Computed values

zincblende CdTe in F-43m, cubic / DFT-PBEsol / formation energy -0.38 eV/atom; vs expt.: formation enthalpy -22.1 kcal/mol (zincblende)
AlGa3As3Sb in Pmm2 / DFT (LDA) (remark: doubtful: it includes the strain energy of another functional's geometry) / formation energy -0.30 eV/atom
Ba2Mg in I4/mcm / DFT-PBEsol / formation energy 0.02 eV/atom
Hf₂GeSiO₈ in I-4, tetragonal / DFT-PBE / formation energy -2.86 eV/atom
Sn3GeC4, sheet / DFT-PBE / formation energy 1.27 eV/atom
Ag₃Ta in Pm-3m, cubic / DFT-PBEsol (remark: doubtful: it includes the strain energy of another functional's geometry) / formation energy 0.64 eV/atom
WMoScCsO₈ in P3m1, trigonal / DFT-PBE / formation energy -2.51 eV/atom
ZnCdS₂ in P3m1, trigonal / DFT-PBEsol / formation energy -0.69 eV/atom
V₈MoNbSi₆ in I-42m, tetragonal / DFT-r2SCAN / formation energy -0.55 eV/atom
Ni₂PClBr₂ in Pmm2, orthorhombic, free-standing 2D crystal, 1 layer / PBE+D3(BJ) / formation energy -0.31 eV/atom
Al₂GaAs₂Sb in Cm, monoclinic / PET-OMAD-S (machine-learned potential) / formation energy -0.28 eV/atom
pyrite-type SnO₂ in Pa-3, cubic / DFT-PBE (remark: doubtful: it includes the strain energy of another functional's geometry) / formation energy -1.33 eV/atom; vs expt.: SnO2 (tetragonal, P42/mnm): formation enthalpy -577.6 kJ/mol, or -1.995 eV/atom (298.15 K)